r2SCAN+rVV10 predicts that Mo-site Y paired with a neighbouring Se vacancy in free-standing ML 2H-MoSe2 (remark: such values missed their lab check) has a (0/+) defect level above the top of the valence band of -0.14 eV, a (0/+) defect level below the bottom of the conduction band of 1.71 eV, a Fermi-level position of the +1/0 charge-state transition, with the vacuum level as zero of -5.72 eV, a (-/0) defect level above the top of the valence band of 0.72 eV, a (-/0) defect level below the bottom of the conduction band of 0.85 eV and a Fermi-level position of the 0/-1 charge-state transition, with the vacuum level as zero of -4.86 eV.
r2SCAN+rVV10//rev-vdW-DF2 gives the reaction Rh(C2H4)2(acac)* → Rh(CH3C(O)CHC(CH2)O)(C2H4)2* + H* on Rh(211) precovered with 1.7 acac per nm² (1.78 nm² cell, acac: acetylacetonate) (remark: the same calculation in rev-vdW-DF2 missed its lab check on clean surfaces' barriers; the slab's lower magnetic state isn't used; it binds differently on the clean surface) a ΔETS relative to the clean surface (gas-phase reference for both) of 1.75 eV.